Computed values

Calculations on an Y₂MgHfO₆(111) slab (space group P2₁/c) (top layer O, then 2 O, O and O) with DFT (r2SCAN) yield an outward displacement of the outermost O atoms relative to the slab centre of -0.07 Å.
Calculations on the (10-11) surface of SrZn2Sb2 (space group P-3m1) (ending in Zn over Sb) with r2SCAN+rVV10 yield an outward displacement of the outermost Zn atoms relative to the slab centre of -0.77 Å.